Simulation summary

With r²SCAN+rVV10, we obtain for a single GeSe sheet adopting the SnS crystal structure (at +4% strain along the zigzag axis with the other axis held, uniform polarization reversal at fixed lattice, at the transition state) (remark: not checked against measurements) a shortest Ge–Se bond length for 5-coordinate Ge of 2.47 angstrom and a largest Ge-Se separation within the 5-atom coordination shell of Ge of 3.46 angstrom.